We ran r2SCAN+rVV10 on tetragonal Cl2F2HgRb2 in I4/mmm and found that its nearest neighbours (Hg–F) is 2.35 Å, its nearest neighbours (Hg–Cl) is 2.52 Å and its nearest neighbours (Rb–F) is 3.00 Å.